Computed values

At the r²SCAN+rVV10 level, terlinguaite (Hg2OCl) shows an electron effective mass at 8° from the c axis of 0.43 m0, a m_e* at 8° from the (100) plane normal of 0.63 m0 and an electron mass parallel to the b-axis of 3.6 m0.

According to r2SCAN, K2TlF3 (#12) has a m_e* at 2° from a of 0.67 m0, an electron mass parallel to the b-axis of 0.71 m0 and an effective electron mass at 2° to the ab-plane normal of 4.0 m0.

At the r2SCAN level, Np(PO4)F (#14) shows an electron effective mass along the c axis of 5.3 m0 and an electron effective mass perpendicular to the bc plane of 42 m0.

At the r²SCAN+rVV10 level, TlAc2US6 (#146) shows an electron effective mass in the ab plane of 14 m0 and an electron effective mass along the c axis of 5.5 m0.

At the r²SCAN+U level, NiGeO3 (#148) shows an electron effective mass in the ab plane of 0.32 m0 and an electron effective mass along the c axis of 0.34 m0.

At the r²SCAN+rVV10 level, Rb3Y3NpTe8 (R-3m) shows an electron effective mass in the ab plane of 2.4 m0.

At the r2SCAN level, CaPa2MoO8 (#65) shows an electron effective mass m_e* along the a direction of 2.2 m0, an electron effective mass along the c axis of 3.3 m0 and an electron mass parallel to the b-axis of 15 m0.

According to r2SCAN, Cu2ZrTeSeS (#12) has an electron mass parallel to the b-axis of 0.28 m0, an electron effective mass along an axis tilted 23 degrees from [101] of 1.1 m0 and an electron effective mass along an axis tilted 28 degrees from [10−1] of 1.8 m0.

At the r2SCAN level, Nd2(HPO3)3·H2O (#14) shows a m_e* at 24° from the (100) plane normal of 4.2 m0, an electron mass parallel to the b-axis of 10 m0 and an electron effective mass along an axis tilted 3 degrees from [10−1] of 46 m0.

At the r²SCAN+U+rVV10 level, FrCoBr3 (#194) shows an electron effective mass in the ab plane of 32 m0 and an electron effective mass along the c axis of 18 m0.

At the r2SCAN level, AmB4O8 (#15) shows an electron effective mass at 3° from the c axis of 8.9 m0 and an electron mass parallel to the b-axis of 13 m0.

According to r2SCAN, Rb2Be3Se4 (#72) has an electron mass parallel to the b-axis of 0.41 m0, an electron effective mass m_e* along the a direction of 0.42 m0 and an electron effective mass along the c axis of 0.62 m0.

At the r²SCAN+U level, Co3Mn5O16 (Cm) shows an electron mass parallel to the b-axis of 4.8 m0, an effective electron mass at 16° to the ab-plane normal of 5.8 m0 and a m_e* at 16° from a of 35 m0.

According to r²SCAN+rVV10, C4H12N2O8P2Zn2 (#2) has an electron effective mass along an axis tilted 4 degrees from [101] of 0.58 m0, a m_e* at 26° from the (100) plane normal of 0.69 m0 and an electron effective mass at 9° from the normal to the ac plane of 1.7 m0.

According to r2SCAN, Ba7Sc7F34 (#12) has an electron mass parallel to the b-axis of 24 m0.

According to r²SCAN+rVV10, BiSbS3 (#62) has an electron mass parallel to the b-axis of 0.18 m0, an electron effective mass m_e* along the a direction of 0.50 m0 and an electron effective mass along the c axis of 2.4 m0.

At the r2SCAN level, Cs2Nb4O11 (#74) shows an electron effective mass along the c axis of 1.7 m0 and an electron effective mass m_e* along the a direction of 3.3 m0.

At the r²SCAN+rVV10 level, Ba2CdS3 (#62) shows an electron mass parallel to the b-axis of 0.35 m0, an electron effective mass m_e* along the a direction of 0.58 m0 and an electron effective mass along the c axis of 0.92 m0.

At the r2SCAN level, ordered AgGaTe0.5S1.5 (#5) shows a m_e* at 20° from the (100) plane normal of 0.15 m0, an electron mass parallel to the b-axis of 0.17 m0 and an electron effective mass at 20° from the c axis of 0.18 m0.

According to r²SCAN+U, ZnMoF6 (#148) has an electron effective mass along the c axis of 19 m0.

At the r2SCAN level, double perovskite Ca2MgIrO6 shows an effective electron mass at 11° to the ab-plane normal of 0.89 m0, an electron mass parallel to the b-axis of 1.6 m0 and a m_e* at 11° from a of 1.8 m0.

At the r2SCAN level, CaBi2(O2)(PO4)2 (#43) shows an electron effective mass m_e* along the a direction of 0.76 m0, an electron mass parallel to the b-axis of 0.87 m0 and an electron effective mass along the c axis of 2.2 m0.

According to r2SCAN, Ba2BN2Cl (#166) has an electron effective mass in the ab plane of 0.45 m0 and an electron effective mass along the c axis of 0.47 m0.

According to r²SCAN+rVV10, Rb2PtSb2 (#63) has an electron effective mass m_e* along the a direction of 0.13 m0, an electron effective mass along the c axis of 0.93 m0 and an electron mass parallel to the b-axis of 3.8 m0.

According to r2SCAN, RbKGa2F8 (I-4) has an electron effective mass in the ab plane of 0.65 m0 and an electron effective mass along the c axis of 0.63 m0.

According to r2SCAN, Rb3AuH4 (#59) has an electron mass parallel to the b-axis of 0.35 m0, an electron effective mass along the c axis of 0.51 m0 and an electron effective mass m_e* along the a direction of 0.62 m0.

At the r2SCAN level, Rb3K2IO6 (#12) shows an effective electron mass at 7° to the ab-plane normal of 0.46 m0, a m_e* at 7° from a of 0.49 m0 and an electron mass parallel to the b-axis of 0.53 m0.

At the r²SCAN+rVV10 level, CaYBiSe4 (#10) shows an electron mass parallel to the b-axis of 0.30 m0, a m_e* along [101] of 0.34 m0 and a m_e* along [10−1] of 12 m0.

According to r²SCAN+U, BiCo4O8 (#12) has a m_e* at 6° from a of 5.8 m0, an electron mass parallel to the b-axis of 11 m0 and an effective electron mass at 6° to the ab-plane normal of 26 m0.

At the r²SCAN+rVV10 level, Na3Pu2Cl8 (#12) shows an electron mass parallel to the b-axis of 1.5 m0.

According to r2SCAN, NaOH (Pbcm) has an electron mass parallel to the b-axis of 0.45 m0, an electron effective mass along the c axis of 0.47 m0 and an electron effective mass m_e* along the a direction of 0.47 m0.

According to r2SCAN, MgHgPtO4 (Imma) has an electron effective mass m_e* along the a direction of 0.42 m0, an electron effective mass along the c axis of 0.48 m0 and an electron mass parallel to the b-axis of 0.63 m0.